DFT results

## TiVO$_{4}$ (No. 65)
DFT (PBEsol) results
volume per atom: 10.0 Å³ per atom